{"formula": "gas-phase reaction Cu(iPr-amd) + Zn(C₂H₅)₂ → Cu(C₂H₅) + Zn(iPr-amd)(C₂H₅)", "case": "iPr-amd: N,N'-diisopropylacetamidinate", "xc": "ωB97M-V//ωB97X-D3(BJ)", "remark": "not checked against measurements", "Gibbs energy of reaction at 200 °C and 1 bar [kJ/mol]": -25.1, "Gibbs energy of reaction at 300 °C and 1 bar [kJ/mol]": -24.2, "Gibbs energy of reaction at 400 °C and 1 bar [kJ/mol]": -23.2}